First-principles data

Calculations on cubic NbCo3 [No. 225] (at the lattice parameters of NbCu3) with PBEsol+SOC yield a calculated bandgap of 0.00 eV. With HISS, we obtain for hexagonal Sr2AuCuP2 [No. 187] (remark: doubtful) a calculated minimum vertical band gap of 0.664 eV. With DFT (r2SCAN), we obtain for CrGa2Bi2 [Ibam] a net magnetic moment μ of 0.42 μ_B/atom. With hybrid DFT (HSE06), we obtain for rhombohedral La2NiZrO6 [No. 148] (remark: not the ground state) a net magnetic moment μ of 0.20 μ_B/atom. With rVV10, we obtain for triclinic C6H5FN2 [No. 2] (P = 4 GPa) (remark: doubtful) a CBM effective mass of 4.94 m_e. With HSE06+D3, we obtain for trigonal SrAt2 [No. 164] (at the lattice parameters of CaAt2) an elastic stiffness coefficient c33 of 22.63 GPa, an elastic stiffness coefficient c44 of 5.31 GPa and a ν_H of 0.319. With SCAN, we obtain for Hf5IrIn4 [P4/mmm] (remark: doubtful: it includes the strain energy of another functional's geometry) a formation enthalpy of -0.46 eV atom⁻¹. Calculations on monoclinic PbTiGeO5 [No. 15] with r2SCAN0 yield a calculated minimum vertical band gap of 4.108 eV and a median photon energy hν for optical transitions of 8.829 eV. Calculations on tetragonal MnAl3 [No. 136] with MN15-L yield an average DOS within approximately ±0.4 eV of the Fermi level of 0.481 states/eV per atom, a spin polarisation of the electronic states near the Fermi level of -39.22 % and a highest spin moment of any atom of 2.361 μB. With PET-OMAD-S (machine-learned potential), we obtain for hexagonal La3CuSnSe7 [No. 173] (+1% biaxial strain parallel to (0001)) a ΔE vs. the undeformed cell of 1.181 meV/atom and a mean in-plane stress σ_∥ (positive = tensile) of 0.743 GPa. With hybrid DFT (HSE06), we obtain for tetragonal Ca2AsH [No. 129] (at the lattice parameters of Ca2SbH) a calculated bandgap of 1.46 eV. With GFN1-xTB (tight binding), we obtain for monoclinic Si5Ge6C [No. 6] (P = 1.5 GPa) an average DOS within approximately ±0.4 eV of the Fermi level of 0.133 states/eV per atom.